Computed values

[revPBE+U] Ca1 Hf1 O6 Pb1 Ti1 (Pm, #6) (remark: doubtful): mean electron effective mass = 1.02 electron masses
[DFT (PBEsol)] ZrSe2, sheet: calculated band gap = 0.33 eV
[PBEsol+D3] Ge2 N2 O1(110) surface (Imm2, #44), 5.9 Å film: electron affinity = 4.79 eV
[DFT (PBE)] As1 W1(10-10) surface (P63mc, #186), 7.9 Å film: mean distance to the nearest neighbour = 2.524 Å, distance between the film's outermost nuclei = 5.349 Å, shortest distance between two atoms = 2.470 Å
[PBEsol+D3(BJ)] Cd3ZnSe4 (Cm), (010) surface, 4.2 Å film: electron affinity = 3.34 eV
[DFT (r2SCAN)] AlN (F-43m): highest zone-centre vibration of the computed cell = 727.7 cm⁻¹
[PBE+D3] S1 Se1 Zn2 (C2, #5): volume = 21.2 Å³ per atom
[PBEsol+D3(BJ)] Bi1 Sb1 Se3 (R3m, #160), nanosheet, 3 layers: calculated smallest direct gap = 0.268 eV
[DFT (PBE)] La1 Y1(11-20) surface (R3m, #160), 3.7 Å film: surface energy = 0.98 J/m²
[PBE0@PBE] Al1 Li4 O6 Ta1(010) surface (Amm2, #38), 10.3 Å film: ionization potential = 6.78 eV
[DFT (PBEsol)] Al4 Cd1 Mg1 O8 (F-43m, #216): calculated band gap = 3.56 eV
[DFT (PBE)] V2CO (R-3m), (11-20) surface, 8.7 Å film: work function = 3.91 eV